crystal & system & method & remark & base-10 logarithm of the reaction probability per incident gas molecule at 300 °C, if not blocked by the layer \\
\hline
reaction AlH(CH3)2* → AlH(CH3)* + CH3* on Al-terminated γ-TiAl(110) precovered with 8.8 Cl per nm² & supercell area of 1.37 nm² & harmonic transition-state theory on rev-vdW-DF2 & this method missed its lab check on clean surfaces' barriers; the layer has a lower arrangement that the search missed; the surface itself rearranges; counts from the reactant's rearranged layer; the top may be too high, as its layer is in a higher form than the reactant's; the search may have missed a lower arrangement of the layer; may include a further rebuilding of the surface; the layer is metastable & -0.1 \\
the reaction IrCp(CO)2* → Ir(cyclo[CCHCHCHCH])(CO)2* + H* on Ir(211) precovered with 7.7 CO per nm² & 1.82 nm² cell & harmonic transition-state theory on optB88-vdW//rev-vdW-DF2 & the same calculation in rev-vdW-DF2 missed its lab check on clean surfaces' barriers; may be too fast, as any rise to the separated fragments isn't counted & 0.0 \\
reaction Ru(acac)3* → Ru(acac)2* + acac* on Al-terminated RuAl(100) precovered with 4.3 C2H5 per nm² & 1.61 nm² cell, acac: acetylacetonate & harmonic transition-state theory on RPBE//rev-vdW-DF2 & a lower path may have been missed; only an estimate, as no saddle converged; may be too fast, as any rise to the separated fragments isn't counted & -66.8 \\
conversion of adsorbed CH$_3$OH to adsorbed CH$_2$OH plus adsorbed hydrogen on Rh(211) covered beforehand by 1.7 hfac per nm² & 1.78 nm² cell, hfac: hexafluoroacetylacetonate & harmonic transition-state theory on r2SCAN+rVV10//rev-vdW-DF2 & the same calculation in rev-vdW-DF2 missed its lab check on clean surfaces' barriers; the layer has a lower arrangement that the search missed; the layer rearranges into a higher form than its reference, and a lower one may exist; the search may have missed a lower arrangement of the layer; any barrier to entering the layer is left out; the slab's lower magnetic state isn't used & 0.0 \\
the reaction CH3CH(CH3)OH* → CH3CH(CH3)O* + H* on Mo(110) precovered with 1.7 C6H6 per nm² & 1.75 nm² cell & harmonic transition-state theory on RPBE//rev-vdW-DF2 & any barrier to entering the layer is left out; may be too fast, as any rise to the separated fragments isn't counted & -7.8 \\
SiH$_3$CH$_3$(ad) → SiH$_2$CH$_3$(ad) + H(ad) on Co/Si-terminated CoSi(100) precovered with 8.5 × 10¹⁴ Cl atoms/cm² & supercell area of 1.17 nm² & harmonic transition-state theory on RPBE//rev-vdW-DF2 & the surface itself rearranges & -22.0 \\
dissociation of adsorbed SiH$_2$I$_2$ into SiH$_2$I* and I* on Si-terminated Mo$_3$Si(110) bearing 3.0 CO per nm² & supercell area of 1.35 nm² & harmonic transition-state theory on optB88-vdW//rev-vdW-DF2 & the same calculation in rev-vdW-DF2 missed its lab check on clean surfaces' barriers & 0.0 \\
reaction SiH3N(CH3)2* → N(CH3)2* + SiH3* on Si-terminated CoSi2(111) precovered with 2.7 Me-amd per nm² & 1.49 nm² cell, Me-amd: N,N'-dimethylacetamidinate & harmonic transition-state theory on rev-vdW-DF2 & this method missed its lab check on clean surfaces' barriers; the layer has a lower arrangement that the search missed; the layer rearranges into a higher form than its reference, and a lower one may exist; only an estimate, as no saddle converged; may be too fast, as any rise to the separated fragments isn't counted & -13.0 \\
reaction Ru(tmm)(CO)3* → Ru(CO)3* + tmm* on Ru(10-15) precovered with 2.4 tmm per nm² & 1.69 nm² cell, tmm: trimethylenemethane & harmonic transition-state theory on rev-vdW-DF2 & this method missed its lab check on clean surfaces' barriers; the barrier may be far too high, as the path may not begin at the reactant's lowest pose; may be too fast, as any rise to the separated fragments isn't counted & 0.0 \\
AlI$_3$(ads) → AlI$_2$(ads) + I(ads) over Cp-precovered (3.7 per nm²) Al/Ni-terminated NiAl(110) & supercell area of 1.64 nm² & harmonic transition-state theory on optB88-vdW//rev-vdW-DF2 & the same calculation in rev-vdW-DF2 missed its lab check on clean surfaces' barriers; the barrier may be too high, as the path starts above the reactants' lowest state; the saddle has no imaginary mode on a rigid slab; any barrier to entering the layer is left out; may be too fast, as any rise to the separated fragments isn't counted & -4.8 \\
the reaction Ni(CO)4* → Ni(CO)3* + CO* on Ni-terminated δ-Ni2Si(100) (axes b < a < c) precovered with 2.9 N(CH3)2 per nm² & 1.05 nm² cell & harmonic transition-state theory on RPBE//rev-vdW-DF2 & the layer rearranges into a higher form than its reference, and a lower one may exist; the saddle is mainly another motion than the bond's breaking; may be too fast, as any rise to the separated fragments isn't counted & -7.5 \\
SiH$_2$I$_2$(ads) → SiHI$_2$(ads) + H(ads) on WSi$_2$(112) (tetragonal, Si termination, F precoverage 14.5 nm⁻²) & supercell area of 1.24 nm² & harmonic transition-state theory on RPBE//rev-vdW-DF2 & the layer has a lower arrangement that the search missed; the surface itself rearranges; counts from the reactant's rearranged layer; may include a further rebuilding of the surface; only an estimate, as no saddle converged & -25.9 \\
dissociation of SiH$_3$Cl* into SiH$_3$* and Cl* on the Si-terminated C54 TiSi$_2$(111) surface precovered with 15.4 F atoms/nm² & supercell area of 1.36 nm² & harmonic transition-state theory on RPBE//rev-vdW-DF2 & the layer has a lower arrangement that the search missed; the barrier may be too high, as the path starts above the reactants' lowest state; the surface itself rearranges; counts from the reactant's rearranged layer; the top may be too high, as its layer is in a higher form than the reactant's; may include a further rebuilding of the surface & -31.1 \\
loss of CH$_3$ from adsorbed Ti(CH$_3$)Cl$_3$, giving TiCl$_3$* and CH$_3$*, on Al-terminated Al$_3$Ti(110) already carrying 3.6 CH$_3$CH(CH$_2$)CH$_3$ per nm² & supercell area of 1.4 nm² & harmonic transition-state theory on RPBE//rev-vdW-DF2 & the barrier may be too high, as the path starts above the reactants' lowest state; the layer rearranges into a higher form than its reference, and a lower one may exist; a lower path may have been missed; DFT didn't follow the whole path; may be too fast, as any rise to the separated fragments isn't counted & -30.0 \\
the reaction Si3H8* → SiH3SiHSiH3* + H* on Ru/Si-terminated CsCl-type RuSi(110) precovered with 2.1 tmm per nm² & 0.97 nm² cell, tmm: trimethylenemethane & harmonic transition-state theory on r2SCAN+rVV10//rev-vdW-DF2 & the same calculation in rev-vdW-DF2 missed its lab check on clean surfaces' barriers; the barrier may be far too high, as the path may not begin at the reactant's lowest pose & 0.0 \\
reaction Cu(hfac)(cod)* → Cu(cyclo[CH2CH2CHCHCH2CHCHCH])(hfac)* + H* on Al-terminated θ-CuAl2(001) precovered with 1.6 hfac per nm² & 1.83 nm² cell, cod: 1,5-cyclooctadiene, hfac: hexafluoroacetylacetonate & harmonic transition-state theory on r2SCAN+rVV10//rev-vdW-DF2 & the same calculation in rev-vdW-DF2 missed its lab check on clean surfaces' barriers; the barrier may be far too high, as the path may not begin at the reactant's lowest pose; the surface itself rearranges; the layer rearranges into a higher form than its reference, and a lower one may exist; the barrier may be too low, as DFT didn't follow the whole path; may be too fast, as any rise to the separated fragments isn't counted & 0.0 \\